First-principles data

alpha-Al2O3 [R-3c], Hf on Al's site next to Si on Al's site, charge +1, spin 1/2, about C3 symmetry, nucleus: Al with 6 O at 1.81 to 2.01 Å, 3.8 Å from the atom with the most spin, mean of 3 alike | DD-PBE0 on HSE06 geometries (remark: this charge is never the stable one; the sign means little, as η is near 1) | ²⁷Al nuclear quadrupole coupling constant (NQCC) -4.16 MHz
SiO₂(101) (α-cristobalite, 4.9 single silanols/nm²), band of the Mo-N stretch of NH2 bonded to Mo (mixed with the motion of the slab's own bonds; one mode per cell) at the reacting site after the step O-MoOCl3* + NH3 → O-MoOCl2(NH2)* + HCl (earlier: MoOCl4 binds at O-H and loses Cl as HCl), 1.6 nm² per periodic cell | r2SCAN+rVV10 (remark: the product may have lower forms; less sure, as it couples to atoms that were held) | fraction of the band's vibrational character from the assigned motion 61 %
AlRh [Pm-3m, cubic], unsupported nanowire of diameter 1.2 nm with its axis along [110], made, 36 atoms/cell, cell formula Al₁₈Rh₁₈, 300 K, I ∥ wire axis | RPBE on rescaled r2SCAN geometries (remark: not checked against measurements) | majority-spin ballistic conductance fraction G_maj/(G_maj + G_min) 52 %
wurtzite ZnO [P6₃mc, hexagonal], Ag incorporated on the Zn sublattice adjacent to N incorporated on the O sublattice, net charge +2, S = 1 spin state, roughly Cs-symmetric | DD-PBE0 on HSE06 geometries (remark: such values missed their lab check; not corrected for spin contamination) | ZFS parameter D (spin-spin only) 29125 MHz | absolute value of the rhombic ZFS parameter E (spin-spin part) 411 MHz
atomic Cl adsorbed on Al/Cu-terminated θ-CuAl2(101) | detailed balance with unit sticking on RPBE//rev-vdW-DF2 (remark: the same calculation in rev-vdW-DF2 missed its lab check on binding energies) | common logarithm of the desorption rate coefficient k_des in s⁻¹ at 200 °C -22.0 | common logarithm of the desorption rate coefficient k_des in s⁻¹ at 300 °C -15.7 | common logarithm of the desorption rate coefficient k_des in s⁻¹ at 400 °C -11.3
monolayer H-WTe₂ on a polar CuInP₂S₆ monolayer, √3×√3 on 1×1 cells, rotated by 30°, the polar layer strained to fit | r2SCAN+rVV10 (remark: not checked against measurements) | biaxial strain ε applied to the CuInP₂S₆ layer 0.76 % | magnitude of the electrostatic potential difference between the vacua on either side of a lone CuInP₂S₆ layer on this lattice 0.488 V | biaxial strain of the H-WTe2 layer 0.00 %
α-GaN, Al incorporated on the Ga sublattice adjacent to Si incorporated on the Ga sublattice, charge +1, Cs symmetry, local vibrational mode: the 8th highest of 9 found about its light atoms, in a phonon gap | r²SCAN (remark: its lab check passed, but had no case like this; further local modes may be missing) | harmonic wavenumber ν̃ 390 1/cm | harmonic frequency with the defect's ²⁸Si replaced by ³⁰Si 388 1/cm
amorphous ternary oxide containing indium and zinc in a mole ratio of 1 to 2, Zn atom (bonded to 3 O; 3.99 Å from the defect) at an O vacancy with one H 2.6 Å away (charge -1; as H on metal; the missing O was bonded to 2 In and 1 Zn; the metals nearest to the vacant site are Zn at 1.7 Å, In at 1.7 Å, In at 1.9 Å, In at 3.2 Å and Zn at 3.7 Å) | LAK on r2SCAN geometries (remark: such values missed their lab check; a learned potential made the glass; metals trap two of the electrons, and in HSE06 such forms are almost never as stable as charge +1) | ⁶⁷Zn quadrupole coupling constant (C_Q) 49.8 MHz
bulk InAs (F-43m) in which 1.56% of the indium sites are occupied by lead (impurity density 2.8×10²⁰ cm⁻³), periodically arranged neutral impurities, cell dimensions from r2SCAN+rVV10 for the undoped crystal, no spin-orbit interaction | TASK on r2SCAN geometries (remark: not checked against measurements; dopant states pin the Fermi level, so the carrier count is an estimate) | EF − EC 0.596 eV
bond-breaking step SiH₄* → SiH₃* + H* on oxygen-precovered ruthenium (10-15), 8.9 O nm⁻², slab cell with a surface area of 1.35 nm² | RPBE//rev-vdW-DF2 (remark: not checked against measurements; the layer rearranges into a higher form than its reference, and a lower one may exist; it may split as it lands; the search may have missed a lower arrangement of the layer) | reaction energy E_rxn, non-interacting separate adsorbates -0.50 eV
Al₃Ni₂ [P-3m1, trigonal], vacancy-mediated migration of In, In on an Ni site next to an Ni vacancy, the lowest-energy complex having In shifted to Al's site, μ limits set by elemental references or spontaneous vacancies, other phases excluded | r²SCAN (remark: this method missed its lab check; an upper bound; diffusion in real samples may be far faster) | Ni-rich activation energy for diffusion via equilibrium vacancies 3.85 eV | Al-rich activation energy for diffusion via equilibrium vacancies 2.25 eV
one NO molecule on free-standing monolayer h-BN with a ten-atom hole (two fused rings) whose 8 rim atoms each carry one H, the relaxed defect's two sides differ, and one is called the upper, in its physisorption well on the upper side on the way in | HSE06-D3(BJ) on r2SCAN+rVV10 geometries | net magnetic moment 1 Bohr magnetons | calculated band gap at Γ for a periodic sheet of 94 atoms 2.85 eV
Si vacancy near the Al₂O₃/Si(001) interface, 0.2 Å into the Si from interface 1, the upper (001) face of Si against Al2O3, at a site bonded to 2 O + 2 Si, Fermi level at the VBM of Si, against Si | r²SCAN (remark: one site in one model; includes a wider rearrangement of the stack; its rebonding leaves an atom further out short of a bond; not checked against measurements) | E_form(q = 0) 0.90 eV
HCOOH on acac-precovered Rh(111) (1.9 acac/nm²), 1.57 nm² cell, acac: acetylacetonate | RPBE//rev-vdW-DF2 (remark: the same calculation in rev-vdW-DF2 missed its lab check on clean surfaces) | Ead (negative = bound) 0.08 eV
4H-SiC, Sc incorporated on the Si sublattice adjacent to vanadium incorporated on the Si sublattice, 4H polytype, charge +1, spin 1/2, on the quasi-cubic site of Si and the quasi-cubic site of Si, about C1 symmetry, nucleus: C with 4 Si at 1.88 to 1.90 Å, 2.81 Å from the atom with the most spin, the lower in isotropic coupling's size of 2 such | HSE | principal ¹³C hyperfine coupling constant of smallest magnitude 7.18 MHz | intermediate-magnitude principal value of the ¹³C hyperfine tensor 7.35 MHz | largest-magnitude principal component of the carbon-13 HFC tensor 29.8 MHz | core-polarization correction to the ¹³C Fermi-contact hyperfine coupling -8.05 MHz
amorphous InGaZnO₄ with 6.9 OH groups/nm², surface In atom (bonded to 5 O; 3.8 Å below the adsorbate-free surface's top heavy atom) beside the adsorbed product of the step O-H* + O-AlMeCl* → (O)2AlCl* + CH4 (earlier: AlMe2Cl monomer binds at O-H and loses Me as CH4), surface coverage 0.86 nm⁻² | HSE06 ΔSCF on r2SCAN+rVV10 geometries (remark: its lab check passed, but had no case like this; one small patch, and a learned potential made the glass; the surface is metastable, as it has a lower form; the product may have lower forms) | In 3d5/2 relative binding energy (substrate line set to zero) 0.22 eV